First-principles data

[SOGGA] Au2Ti [I4/mmm]: magnetization M = 0.09 μB per atom
[PET-OMat-S (machine-learned potential)] MnFe8Pt2Ni [Pmm2]: formation energy = -0.04 eV per atom
[GLLB-SC] B2SbAs [Cm], +2% uniaxial strain along [100]: me* = 0.28 m0
[rev-vdW-DF2] Br4CaSn [C2/m]: lowest optical phonon frequency at Γ (imaginary shown as negative) = 31.67 cm-1
[PBEsol+DMFT] Fe4NiPt [Cmmm]: long-time d-shell moment in the paramagnet (maximum over sites) = 1.917 μ_B, maximum short-time (τ = 0) d-shell moment = 2.454 μ_B, mass enhancement m*/m = 4.157
[DFT-HSE06] ordered Ge0.5Si0.5O2 [Fdd2], uniaxial strain ε = +1.5% along [001]: calculated band gap = 6.39 eV
[DFT-PBEsol] ordered CoGe0.5Si0.5 [Pmma], using the Pt2GeSi cell parameters: magnetization M = 0.35 μB per atom
[DFT-PBEsol] theta-NTa [P-6m2], (10-10)-plane biaxial strain: -1.2%: mean density of states in a window of roughly ±0.2 eV centred on EF = 0.033 states/eV per atom, strain energy = 8.057 meV atom⁻¹, mean in-plane stress σ∥ (positive = tensile) = -10.36 GPa
[DFT-r2SCAN] Ge2Si4Ta3 [C2]: average of the 10 shortest interatomic distances from the Ta site = 2.730 Å
[rVV10] NbTiMoSe6 [P3m1]: D_calc = 5.922 g/cm3, average nearest-neighbour interatomic distance = 2.602 Å, lattice constant a = 3.465 Å, c-axis lattice parameter = 19.16 Å, average of the 3 shortest interatomic distances from the Se site = 2.603 Å
[DFT-PBEsol] Hg6Pd [R-3m]: cell volume per atom = 27.1 Å^3/atom
[rVV10] C6F8O4 [P-1], at p = 3 GPa (remark: without LO-TO splitting): highest Γ-point phonon frequency = 1749 cm-1